First-principles data

We ran SOGGA on the (001) Sc8Ta surface (No. 139) (t_film = 9.0 Å) and found that its WF is 3.15 eV.

When the (100) YCo2AlC surface (No. 63) (t_film = 3.8 Å) is calculated with r2SCAN+rVV10, the WF is 3.98 eV.

When a thin (001)-oriented layer of Ta4Mo (roughly 8 Å in thickness, a {100} face of the cubic parent, outermost tantalum substituted with vanadium) is calculated with GGA-PBEsol, the WF is 3.55 eV.

We ran r2SCAN+D3(BJ) on the (010) Sc6Se2S3 surface (No. 12) (t_film = 5.5 Å) and found that its WF is 3.38 eV.

When the (100) Ti2Au3 surface (No. 129) (t_film = 6.7 Å) is calculated with r2SCAN meta-GGA (remark: doubtful), the WF is 4.12 eV.

We ran mBEEF on a thin (110)-oriented layer of MgY2Sc (thickness ≈ 7 Å, Ag substituted for the outermost Mg) and found that its WF is 2.90 eV.

When the (110) AuCu surface (No. 141) (t_film = 12.0 Å) is calculated with GGA-PBEsol, the WF is 4.81 eV.

When substitutional tin on the aluminum site (6-fold site) in a sheet of aluminium sulphide (site fraction 1/8) is calculated with r2SCAN+rVV10 (remark: doubtful), the WF is 4.99 eV.

When the (10-10) surface of CoAl5 (P-3m1) (7.3 Å film) is calculated with r2SCAN meta-GGA, the WF is 4.24 eV.

When the (001) NbMo2 surface (No. 139) (t_film = 4.8 Å) is calculated with optPBE-vdW, the WF is 4.02 eV.

When the (11-20) surface of Sc2SnN (R-3m) (6.5 Å film) is calculated with r2SCAN meta-GGA, the WF is 3.31 eV.

We ran r2SCAN meta-GGA on an isolated sheet of Sn3CuO4 (remark: doubtful) and found that its WF is 4.72 eV.

We ran r2SCAN meta-GGA on a thin (110)-oriented layer of Ti2TaBi (thickness ≈ 12 Å, Sb substituted for the outermost Bi) and found that its WF is 4.26 eV.

When the (11-20) Nb2CuC MAX phase surface (t_film = 6.2 Å) is calculated with r2SCAN+SOC, the WF is 3.28 eV.

When the (110) surface of ScAuZnAl (F-43m) (9.1 Å film) is calculated with r2SCAN meta-GGA, the WF is 4.19 eV.

We ran r2SCAN meta-GGA on the (100) surface of Sn5Se5S (C2/m) (6.1 Å film) and found that its WF is 4.81 eV.